First-principles data

Compound; Symmetry; Case; Functional; Remark; Result; experiment
Er2Mn2C3; C2/m; -; r2SCAN+DMFT at 600 K with a fixed double counting; 4f levels left out; "T_vis of a 10 nm metal film from DMFT 28 %; band gap in the paramagnetic state (DMFT optics) 0.0 eV; DMFT optical spectral weight below 0.5 eV relative to band theory 97 %; α(5000 nm) from DMFT 23.0 per μm; 5000 nm optical reflectivity within DMFT 81 %; solar absorptance α_s of a planar surface (DMFT) 50.5 %"; -
BaZnB2O5; C2; -; r2SCAN meta-GGA; -; total magnetic moment per atom 0.0 μB per atom; -
Rh12Ca2Sb7; P-6, no. 174; (10-10) surface plane; r2SCAN meta-GGA; -; γ_surf 1.2 J m⁻²; -
wurtzstannite ZnCu2SiSe4; -; -; HSE06 hybrid DFT; -; "calculated min. direct gap 1.73 eV; calculated band gap including spin-orbit coupling 1.69 eV"; smallest direct gap 2.35 eV (wurtz-stannite, 300 K), band gap 2.2 eV (wurtz-stannite, indirect, E parallel to c, extrapolated to 0 K)